DFT results

Compound & System & Method & Remark & Common logarithm of the net per-site reaction rate in s⁻¹ at 150 °C, competition from other reactions ignored & Common logarithm of the net per-site reaction rate in s⁻¹ at 250 °C, competition from other reactions ignored & Common logarithm of the net per-site reaction rate in s⁻¹ at 350 °C, competition from other reactions ignored & Common logarithm of the net per-site reaction rate in s⁻¹ at 450 °C, competition from other reactions ignored \\
\hline
a-HfO2 slab with 6.7 surface OH per nm² & reaction AsH3 → AsH2* + H*, 1.19 nm² slab cell, gas phase at 10 Pa & transition-state theory on optB88-vdW//r2SCAN+rVV10 & r2SCAN+rVV10 missed its lab check on sticking probabilities; one patch of a glass that a learned potential made; the product can fall back, so it assumes a further step that takes 1 s; with estimated vibrations & -28.5 & -25.3 & -23.2 & -21.6 \\